Calculated properties

Rh2CuAl in Fm-3m | HISS | V/N 12.8 Å³/atom
ordered TiPtGe0.5Si0.5 in P-4m2 | r²SCAN | a 4.177 angstrom | unit cell dimension c 5.915 angstrom | crystal density 9.440 g/cm^3 | average nearest-neighbor distance 2.551 angstrom | d_min(Ge–first shell) 2.583 angstrom | maximum first-shell Ge–neighbour separation r_max 2.583 angstrom
ScCoAl5 in P4/mmm | PBEsol | second-order elastic constant C33 213.3 GPa | second-order elastic constant C44 75.59 GPa | νH 0.210 | longitudinal wave velocity of the polycrystalline aggregate 7.626 km s⁻¹ | transverse wave speed cT in a polycrystalline solid 4.619 km s⁻¹ | Debye temperature derived from elastic moduli 605.5 K
Ga3AlP3Sb in Amm2 | PBEsol (remark: without LO-TO splitting) | highest-frequency Γ mode without LO–TO splitting 443 cm⁻¹
AlInGaBAs4 in Pm | MS1 | formation enthalpy -0.18 eV atom⁻¹
Na3H3I2ClBr3 in Cm | PET-OMat-S+D3(BJ) (machine-learned potential) | V/N 27.2 Å³/atom
HfPb2 in P4/nmm, same cell size and shape as HfSb2 | HSE06 (remark: without LO-TO splitting) | highest-frequency Γ mode without LO–TO splitting 160 cm⁻¹
MgLaAg2Al in I-4m2, same cell size and shape as MgLaCu2Al | HSEsol | calculated E_gap 0.00 eV
MgIn2GeO6 in R-3, same cell size and shape as MgLa2GeO6 | HSE06 | calculated minimum vertical band gap 3.282 eV
BaB2PbO6 in R-3 | PBEsol | V/N 13.6 Å³/atom
CdSnPSb in I212121 | PET-OMAD-S (machine-learned potential) | arithmetic mean of the Voigt and Reuss shear moduli 19.60 GPa | E_VRH 51.90 GPa | νH 0.324 | longitudinal wave velocity of the polycrystalline aggregate 3.718 km s⁻¹ | transverse wave speed cT in a polycrystalline solid 1.896 km s⁻¹ | Debye temperature derived from elastic moduli 205.3 K
CsKPbF6 in P3m1 | HSE06 | crystal density 4.745 g/cm^3 | average nearest-neighbor distance 2.262 angstrom | a 6.336 angstrom | unit cell dimension c 4.964 angstrom | mean separation ⟨d⟩ between cesium and its 12 closest neighbors 3.167 angstrom | mean separation ⟨d⟩ between potassium and its 12 closest neighbors 3.190 angstrom